Simulation summary

Task: estimate the r2SCAN+rVV10 result for benzotriazole adsorbed on amorphous HfO2 with 6.7 OH per nm² (coverage 0.84 per nm², intact) (remark: one small patch, and a learned potential made the glass).
Answer: shortest N-Hf bond length between adsorbate and surface 2.59 Å, shortest N-H···O hydrogen bond length, from adsorbate H to acceptor O 1.62 Å, largest-magnitude change in N-H bond length on adsorption (signed) 0.054 Å and largest Δd(N-N) on adsorption -0.028 Å